amorphous InGaZnO$_4$ cooled from the melt at 3 K/ps, mean spectrum of 8 random O atoms, defect-free, quenched sample 7, 1 eV broadening, energy scale calibrated to ZnO's measured peak by r²SCAN with half a core hole (remark: not checked against measurements; a learned potential made the glass) -> maximum cross section σ$_{max}$ of the sole O K-edge absorption peak 0.97 Mb
a-InGaO (In:Ga = 2:1), O atom (neighbours Ga at 1.86 Å (which has 4 O), Ga at 2.08 Å (4 O), In at 2.13 Å (5 O), In at 2.47 Å (6 O); 2.46 Å from the defect) at an O vacancy (charge 0; the missing O was bonded to 1 In and 2 Ga; nearest metals In at 1.8 Å, Ga at 1.8 Å, Ga at 2.7 Å, Ga at 3.0 Å and In at 3.6 Å), 1 eV broadening, energy scale calibrated to ZnO's measured peak by r²SCAN with half a core hole (remark: not checked against measurements; a learned potential made the glass; the structure isn't a minimum in HSE06; it may ionize in a larger cell) -> cross section at the 1st of 4 maxima in the O K-edge NEXAFS spectrum 1.00 Mb, σ$_{abs}$ at O K-edge peak 2 of 4 0.87 Mb, O K-edge NEXAFS cross section at the 3rd of 4 maxima 0.93 Mb, σ$_{abs}$ at the 4th of 4 O K-edge maxima 0.88 Mb
a-InZnO (In:Zn = 1:5), O atom (neighbours Zn at 1.92 Å (which has 4 O), Zn at 2.01 Å (4 O), Zn at 2.07 Å (4 O), Zn at 2.12 Å (5 O)), defect-free, quenched sample 6, 1 eV broadening, energy scale calibrated to ZnO's measured peak by LAK with a full core hole on r²SCAN geometries (remark: not checked against measurements; a learned potential made the glass) -> cross section at the 1st of 3 maxima in the O K-edge NEXAFS spectrum 1.23 Mb, σ$_{abs}$ at O K-edge peak 2 of 3 0.59 Mb, O K-edge NEXAFS cross section at the 3rd of 3 maxima 0.45 Mb
a-GaZnO (Ga:Zn = 1:1), O atom (neighbours Ga at 1.82 Å (which has 3 O), Ga at 1.89 Å (4 O), Zn at 1.93 Å (3 O); 2.92 Å from the defect) at an O vacancy (charge +2; the missing O was bonded to 2 Ga and 2 Zn; nearest metals Ga at 2.5 Å, Zn at 2.6 Å, Zn at 3.0 Å, Ga at 3.1 Å and Zn at 3.1 Å), 1 eV broadening, energy scale calibrated to ZnO's measured peak by LAK with a full core hole on r²SCAN geometries (remark: not checked against measurements; a learned potential made the glass) -> cross section at the 1st of 3 maxima in the O K-edge NEXAFS spectrum 1.29 Mb, σ$_{abs}$ at O K-edge peak 2 of 3 0.75 Mb, O K-edge NEXAFS cross section at the 3rd of 3 maxima 0.41 Mb
a-GaZnO (Ga:Zn = 1:2), O atom (of a hydroxyl; neighbours Zn at 1.97 Å (which has 4 O), Zn at 2.07 Å (4 O), Zn at 2.08 Å (4 O); H at 0.973 Å; 0.97 Å from the defect) at interstitial H (charge +1; as a hydroxyl; nearest metals Zn at 2.5 Å, Zn at 2.5 Å, Zn at 2.5 Å, Zn at 2.8 Å and Zn at 2.8 Å), 1 eV broadening, energy scale calibrated to ZnO's measured peak by LAK with a full core hole on r²SCAN geometries (remark: not checked against measurements; a learned potential made the glass) -> cross section at the 1st of 4 maxima in the O K-edge NEXAFS spectrum 1.83 Mb, σ$_{abs}$ at O K-edge peak 2 of 4 1.03 Mb, O K-edge NEXAFS cross section at the 3rd of 4 maxima 0.51 Mb, σ$_{abs}$ at the 4th of 4 O K-edge maxima 0.43 Mb
amorphous In-Ga oxide (In:Ga = 3:1), O atom (neighbours In at 2.07 Å (which has 5 O), In at 2.13 Å (6 O), In at 2.14 Å (5 O)), defect-free, quenched sample 8, 1 eV broadening, energy scale calibrated to ZnO's measured peak by r²SCAN with a full core hole (remark: not checked against measurements; a learned potential made the glass) -> cross section at the 1st of 4 maxima in the O K-edge NEXAFS spectrum 1.01 Mb, σ$_{abs}$ at O K-edge peak 2 of 4 0.58 Mb, O K-edge NEXAFS cross section at the 3rd of 4 maxima 0.68 Mb, σ$_{abs}$ at the 4th of 4 O K-edge maxima 0.41 Mb
glassy Ga$_2$O$_3$, O atom (neighbours Ga at 1.87 Å (which has 5 O), Ga at 1.90 Å (4 O), Ga at 1.93 Å (5 O)), defect-free, quenched sample 8, 1 eV broadening, energy scale calibrated to ZnO's measured peak by LAK with a full core hole on r²SCAN geometries (remark: not checked against measurements; a learned potential made the glass) -> cross section at the 1st of 3 maxima in the O K-edge NEXAFS spectrum 1.25 Mb, σ$_{abs}$ at O K-edge peak 2 of 3 0.58 Mb, O K-edge NEXAFS cross section at the 3rd of 3 maxima 0.56 Mb
amorphous In-Zn oxide (In:Zn = 1:3), O atom (neighbours Zn at 1.93 Å (which has 4 O), Zn at 1.97 Å (4 O), In at 2.15 Å (5 O), In at 2.24 Å (6 O)), defect-free, quenched sample 6, 1 eV broadening, energy scale calibrated to ZnO's measured peak by r²SCAN with a full core hole (remark: not checked against measurements; a learned potential made the glass) -> cross section at the 1st of 2 maxima in the O K-edge NEXAFS spectrum 1.30 Mb, σ$_{abs}$ at O K-edge peak 2 of 2 0.35 Mb
a-InZnO (In:Zn = 2:1), O atom (neighbours In at 2.09 Å (which has 5 O), In at 2.10 Å (5 O), Zn at 2.11 Å (5 O), In at 2.20 Å (5 O)), defect-free, quenched sample 3, 1 eV broadening, energy scale calibrated to ZnO's measured peak by r²SCAN with half a core hole (remark: not checked against measurements; a learned potential made the glass) -> cross section at the 1st of 2 maxima in the O K-edge NEXAFS spectrum 0.91 Mb, σ$_{abs}$ at O K-edge peak 2 of 2 1.36 Mb
a-InGaZnO (In:Ga:Zn = 2:1:3), O atom (of a hydroxyl; neighbours In at 2.16 Å (which has 6 O), In at 2.22 Å (5 O), Zn at 2.28 Å (5 O); H at 0.964 Å; 0.96 Å from the defect) at interstitial H (charge +1; as a hydroxyl; nearest metals In at 2.7 Å, In at 2.8 Å, Zn at 2.8 Å, Zn at 2.8 Å and Ga at 3.1 Å), 1 eV broadening, energy scale calibrated to ZnO's measured peak by r²SCAN with a full core hole (remark: not checked against measurements; a learned potential made the glass; includes a lasting rearrangement of the glass) -> cross section at the 1st of 2 maxima in the O K-edge NEXAFS spectrum 1.39 Mb, σ$_{abs}$ at O K-edge peak 2 of 2 1.03 Mb
a-InGaZnO (In:Ga:Zn = 3:2:1), O atom (neighbours Ga at 1.91 Å (which has 5 O), In at 2.06 Å (6 O), In at 2.18 Å (6 O), In at 2.32 Å (6 O); 2.36 Å from the defect) at an O vacancy (charge +2; the missing O was bonded to 3 In and 1 Zn; nearest metals In at 2.3 Å, In at 2.3 Å, Zn at 2.5 Å, In at 2.5 Å and Ga at 3.4 Å), 1 eV broadening, energy scale calibrated to ZnO's measured peak by r²SCAN with half a core hole (remark: not checked against measurements; a learned potential made the glass; includes a lasting rearrangement of the glass) -> cross section at the 1st of 4 maxima in the O K-edge NEXAFS spectrum 1.29 Mb, σ$_{abs}$ at O K-edge peak 2 of 4 0.93 Mb, O K-edge NEXAFS cross section at the 3rd of 4 maxima 0.74 Mb, σ$_{abs}$ at the 4th of 4 O K-edge maxima 0.41 Mb
a-InGaO (In:Ga = 1:2), O atom (neighbours Ga at 1.88 Å (which has 5 O), In at 2.11 Å (6 O), In at 2.14 Å (6 O), In at 2.43 Å (6 O)), defect-free, quenched sample 4, 1 eV broadening, energy scale calibrated to ZnO's measured peak by LAK with a full core hole on r²SCAN geometries (remark: not checked against measurements; a learned potential made the glass) -> cross section at the 1st of 3 maxima in the O K-edge NEXAFS spectrum 1.21 Mb, σ$_{abs}$ at O K-edge peak 2 of 3 0.63 Mb, O K-edge NEXAFS cross section at the 3rd of 3 maxima 0.44 Mb
a-InZnO (In:Zn = 1:2), O atom (neighbours Zn at 1.97 Å (which has 4 O), Zn at 1.99 Å (4 O), In at 2.11 Å (5 O), In at 2.23 Å (6 O)), defect-free, quenched sample 6, 1 eV broadening, energy scale calibrated to ZnO's measured peak by r²SCAN with half a core hole (remark: not checked against measurements; a learned potential made the glass) -> cross section at the 1st of 4 maxima in the O K-edge NEXAFS spectrum 1.04 Mb, σ$_{abs}$ at O K-edge peak 2 of 4 0.92 Mb, O K-edge NEXAFS cross section at the 3rd of 4 maxima 0.86 Mb, σ$_{abs}$ at the 4th of 4 O K-edge maxima 0.54 Mb
a-GaZnO (Ga:Zn = 1:5), O atom (neighbours Ga at 1.87 Å (which has 4 O), Zn at 1.96 Å (4 O), Zn at 2.02 Å (3 O), Zn at 2.26 Å (4 O); 2.62 Å from the defect) at an O vacancy (charge 0; the missing O was bonded to 1 Ga and 2 Zn; nearest metals Ga at 1.5 Å, Zn at 1.5 Å, Zn at 1.8 Å, Ga at 3.1 Å and Zn at 3.2 Å), 1 eV broadening, energy scale calibrated to ZnO's measured peak by r²SCAN with half a core hole (remark: not checked against measurements; a learned potential made the glass) -> cross section at the 1st of 3 maxima in the O K-edge NEXAFS spectrum 1.11 Mb, σ$_{abs}$ at O K-edge peak 2 of 3 0.94 Mb, O K-edge NEXAFS cross section at the 3rd of 3 maxima 0.65 Mb
a-GaZnO (Ga:Zn = 5:1), O atom (neighbours Ga at 1.87 Å (which has 4 O), Ga at 1.88 Å (5 O), Ga at 1.89 Å (4 O); 2.45 Å from the defect) at an O vacancy (charge 0; the missing O was bonded to 2 Ga and 1 Zn; nearest metals Ga at 1.3 Å, Zn at 1.8 Å, Ga at 2.4 Å, Ga at 2.9 Å and Zn at 3.5 Å), 1 eV broadening, energy scale calibrated to ZnO's measured peak by LAK with a full core hole on r²SCAN geometries (remark: not checked against measurements; a learned potential made the glass) -> cross section at the 1st of 2 maxima in the O K-edge NEXAFS spectrum 1.35 Mb, σ$_{abs}$ at O K-edge peak 2 of 2 0.76 Mb
a-InGaZnO (In:Ga:Zn = 5:1:3), O atom (neighbours Zn at 1.97 Å (which has 4 O), Zn at 2.10 Å (5 O), In at 2.10 Å (6 O), In at 2.15 Å (5 O)), defect-free, quenched sample 6, 1 eV broadening, energy scale calibrated to ZnO's measured peak by r²SCAN with half a core hole (remark: not checked against measurements; a learned potential made the glass) -> cross section at the 1st of 3 maxima in the O K-edge NEXAFS spectrum 0.99 Mb, σ$_{abs}$ at O K-edge peak 2 of 3 0.84 Mb, O K-edge NEXAFS cross section at the 3rd of 3 maxima 0.92 Mb
amorphous In-Ga-Zn oxide (In:Ga:Zn = 5:1:6), O atom (neighbours Zn at 2.00 Å (which has 5 O), In at 2.11 Å (6 O), In at 2.15 Å (5 O), In at 2.28 Å (6 O)), defect-free, quenched sample 5, 1 eV broadening, energy scale calibrated to ZnO's measured peak by LAK with a full core hole on r²SCAN geometries (remark: not checked against measurements; a learned potential made the glass) -> cross section at the 1st of 3 maxima in the O K-edge NEXAFS spectrum 1.12 Mb, σ$_{abs}$ at O K-edge peak 2 of 3 0.70 Mb, O K-edge NEXAFS cross section at the 3rd of 3 maxima 0.44 Mb
a-InGaO (In:Ga = 1:5), O atom (neighbours Ga at 1.78 Å (which has 4 O), Ga at 1.79 Å (4 O)), defect-free, quenched sample 6, 1 eV broadening, energy scale calibrated to ZnO's measured peak by LAK with a full core hole on r²SCAN geometries (remark: not checked against measurements; a learned potential made the glass) -> cross section at the 1st of 3 maxima in the O K-edge NEXAFS spectrum 0.90 Mb, σ$_{abs}$ at O K-edge peak 2 of 3 0.79 Mb, O K-edge NEXAFS cross section at the 3rd of 3 maxima 0.44 Mb
amorphous In-Ga oxide (In:Ga = 1:1), O atom (neighbours Ga at 1.96 Å (which has 5 O), In at 2.11 Å (6 O), In at 2.19 Å (6 O), In at 2.27 Å (5 O); 2.09 Å from the defect) at an O vacancy (charge 0; the missing O was bonded to 2 In and 2 Ga; nearest metals Ga at 1.3 Å, In at 1.9 Å, In at 2.2 Å, Ga at 2.6 Å and Ga at 3.6 Å), 1 eV broadening, energy scale calibrated to ZnO's measured peak by r²SCAN with half a core hole (remark: not checked against measurements; a learned potential made the glass) -> cross section at the 1st of 3 maxima in the O K-edge NEXAFS spectrum 1.02 Mb, σ$_{abs}$ at O K-edge peak 2 of 3 0.88 Mb, O K-edge NEXAFS cross section at the 3rd of 3 maxima 0.90 Mb
a-InZnO (In:Zn = 5:1), O atom (neighbours Zn at 1.95 Å (which has 5 O), Zn at 2.04 Å (5 O), In at 2.18 Å (5 O), In at 2.24 Å (6 O)), defect-free, quenched sample 5, rearranged to a lower form, 1 eV broadening, energy scale calibrated to ZnO's measured peak by r²SCAN with half a core hole (remark: not checked against measurements; a learned potential made the glass) -> cross section at the 1st of 3 maxima in the O K-edge NEXAFS spectrum 1.31 Mb, σ$_{abs}$ at O K-edge peak 2 of 3 1.11 Mb, O K-edge NEXAFS cross section at the 3rd of 3 maxima 0.41 Mb
a-InGaZnO (In:Ga:Zn = 1:1:2), O atom (neighbours In at 2.09 Å (which has 5 O), In at 2.11 Å (6 O), In at 2.18 Å (5 O)), defect-free, quenched sample 7, rearranged to a lower form, 1 eV broadening, energy scale calibrated to ZnO's measured peak by LAK with a full core hole on r²SCAN geometries (remark: not checked against measurements; a learned potential made the glass) -> cross section at the 1st of 4 maxima in the O K-edge NEXAFS spectrum 1.11 Mb, σ$_{abs}$ at O K-edge peak 2 of 4 0.75 Mb, O K-edge NEXAFS cross section at the 3rd of 4 maxima 0.52 Mb, σ$_{abs}$ at the 4th of 4 O K-edge maxima 0.53 Mb
amorphous In-Ga-Zn oxide (In:Ga:Zn = 2:1:1), O atom (neighbours Ga at 1.89 Å (which has 3 O), Zn at 1.98 Å (4 O), In at 2.09 Å (5 O); 2.6 Å from the defect) at an O vacancy (charge 0; the missing O was bonded to 2 In and 1 Ga; nearest metals Ga at 1.6 Å, In at 1.7 Å, In at 2.2 Å, Zn at 3.8 Å and In at 3.9 Å), 1 eV broadening, energy scale calibrated to ZnO's measured peak by r²SCAN with a full core hole (remark: not checked against measurements; a learned potential made the glass) -> cross section at the 1st of 4 maxima in the O K-edge NEXAFS spectrum 0.67 Mb, σ$_{abs}$ at O K-edge peak 2 of 4 0.83 Mb, O K-edge NEXAFS cross section at the 3rd of 4 maxima 0.93 Mb, σ$_{abs}$ at the 4th of 4 O K-edge maxima 0.46 Mb
amorphous In-Ga-Zn oxide (In:Ga:Zn = 1:3:2), O atom (neighbours Zn at 1.92 Å (which has 4 O), Zn at 1.93 Å (4 O), In at 2.05 Å (6 O)), defect-free, quenched sample 6, 1 eV broadening, energy scale calibrated to ZnO's measured peak by LAK with a full core hole on r²SCAN geometries (remark: not checked against measurements; a learned potential made the glass) -> cross section at the 1st of 3 maxima in the O K-edge NEXAFS spectrum 0.97 Mb, σ$_{abs}$ at O K-edge peak 2 of 3 0.67 Mb, O K-edge NEXAFS cross section at the 3rd of 3 maxima 0.56 Mb
a-GaZnO (Ga:Zn = 2:1), O atom (neighbours Ga at 1.82 Å (which has 4 O), Ga at 1.84 Å (4 O), Ga at 1.99 Å (5 O)), defect-free, quenched sample 3, 1 eV broadening, energy scale calibrated to ZnO's measured peak by r²SCAN with half a core hole (remark: not checked against measurements; a learned potential made the glass) -> cross section at the 1st of 2 maxima in the O K-edge NEXAFS spectrum 1.26 Mb, σ$_{abs}$ at O K-edge peak 2 of 2 0.74 Mb
a-InGaZnO (In:Ga:Zn = 2:3:1), O atom (neighbours Ga at 1.88 Å (which has 5 O), Ga at 1.89 Å (5 O), In at 2.21 Å (6 O)), defect-free, quenched sample 6, 1 eV broadening, energy scale calibrated to ZnO's measured peak by LAK with a full core hole on r²SCAN geometries (remark: not checked against measurements; a learned potential made the glass) -> cross section at the 1st of 2 maxima in the O K-edge NEXAFS spectrum 1.22 Mb, σ$_{abs}$ at O K-edge peak 2 of 2 0.67 Mb
a-InGaZnO (In:Ga:Zn = 3:1:1), O atom (neighbours Ga at 1.90 Å (which has 4 O), Zn at 2.01 Å (4 O), In at 2.17 Å (5 O), In at 2.28 Å (6 O)), defect-free, quenched sample 6, 1 eV broadening, energy scale calibrated to ZnO's measured peak by LAK with a full core hole on r²SCAN geometries (remark: not checked against measurements; a learned potential made the glass) -> cross section at the 1st of 2 maxima in the O K-edge NEXAFS spectrum 1.47 Mb, σ$_{abs}$ at O K-edge peak 2 of 2 0.66 Mb
amorphous In-Ga-Zn oxide (In:Ga:Zn = 1:1:4), O atom (neighbours Ga at 1.89 Å (which has 4 O), Zn at 1.95 Å (4 O), Zn at 2.12 Å (5 O), Zn at 2.17 Å (4 O)), defect-free, quenched sample 5, 1 eV broadening, energy scale calibrated to ZnO's measured peak by r²SCAN with half a core hole (remark: not checked against measurements; a learned potential made the glass) -> maximum cross section σ$_{max}$ of the sole O K-edge absorption peak 1.45 Mb
a-InGaZnO (In:Ga:Zn = 1:4:1), O atom (neighbours Ga at 1.89 Å (which has 4 O), In at 2.11 Å (5 O), Ga at 2.16 Å (5 O), In at 2.21 Å (6 O)), defect-free, quenched sample 2, 1 eV broadening, energy scale calibrated to ZnO's measured peak by r²SCAN with a full core hole (remark: not checked against measurements; a learned potential made the glass) -> cross section at the 1st of 4 maxima in the O K-edge NEXAFS spectrum 1.03 Mb, σ$_{abs}$ at O K-edge peak 2 of 4 1.08 Mb, O K-edge NEXAFS cross section at the 3rd of 4 maxima 0.68 Mb, σ$_{abs}$ at the 4th of 4 O K-edge maxima 0.39 Mb
a-InGaZnO (In:Ga:Zn = 2:1:2), O atom (neighbours Ga at 1.88 Å (which has 5 O), Zn at 2.04 Å (4 O), In at 2.18 Å (4 O), In at 2.25 Å (6 O); 2.43 Å from the defect) at an O vacancy (charge +2; the missing O was bonded to 2 In and 1 Zn; nearest metals In at 1.7 Å, In at 2.4 Å, Zn at 2.8 Å, Ga at 3.1 Å and Zn at 3.5 Å), 1 eV broadening, energy scale calibrated to ZnO's measured peak by LAK with a full core hole on r²SCAN geometries (remark: not checked against measurements; a learned potential made the glass) -> cross section at the 1st of 2 maxima in the O K-edge NEXAFS spectrum 1.15 Mb, σ$_{abs}$ at O K-edge peak 2 of 2 1.04 Mb
amorphous In-Zn oxide (In:Zn = 1:1), O atom (neighbours Zn at 2.00 Å (which has 4 O), Zn at 2.06 Å (4 O), In at 2.24 Å (6 O), In at 2.29 Å (6 O)), defect-free, quenched sample 6, 1 eV broadening, energy scale calibrated to ZnO's measured peak by LAK with a full core hole on r²SCAN geometries (remark: not checked against measurements; a learned potential made the glass) -> cross section at the 1st of 3 maxima in the O K-edge NEXAFS spectrum 1.34 Mb, σ$_{abs}$ at O K-edge peak 2 of 3 0.66 Mb, O K-edge NEXAFS cross section at the 3rd of 3 maxima 0.44 Mb
amorphous In-Ga-Zn oxide (In:Ga:Zn = 1:2:1), O atom (neighbours Ga at 1.83 Å (which has 4 O), Zn at 1.97 Å (5 O), In at 2.05 Å (5 O); 3.6 Å from the defect) at an O vacancy (charge 0; the missing O was bonded to 2 Ga and 2 Zn; nearest metals Ga at 1.3 Å, Zn at 1.8 Å, Zn at 2.0 Å, Ga at 2.4 Å and Ga at 3.2 Å), 1 eV broadening, energy scale calibrated to ZnO's measured peak by r²SCAN with a full core hole (remark: not checked against measurements; a learned potential made the glass; includes a lasting rearrangement of the glass) -> cross section at the 1st of 4 maxima in the O K-edge NEXAFS spectrum 1.09 Mb, σ$_{abs}$ at O K-edge peak 2 of 4 0.95 Mb, O K-edge NEXAFS cross section at the 3rd of 4 maxima 0.50 Mb, σ$_{abs}$ at the 4th of 4 O K-edge maxima 0.38 Mb
a-InGaZnO (In:Ga:Zn = 2:2:1), O atom (neighbours Zn at 1.90 Å (which has 3 O), In at 2.05 Å (5 O), Zn at 2.09 Å (4 O)), defect-free, quenched sample 7, 1 eV broadening, energy scale calibrated to ZnO's measured peak by LAK with a full core hole on r²SCAN geometries (remark: not checked against measurements; a learned potential made the glass) -> cross section at the 1st of 4 maxima in the O K-edge NEXAFS spectrum 0.90 Mb, σ$_{abs}$ at O K-edge peak 2 of 4 0.66 Mb, O K-edge NEXAFS cross section at the 3rd of 4 maxima 0.61 Mb, σ$_{abs}$ at the 4th of 4 O K-edge maxima 0.42 Mb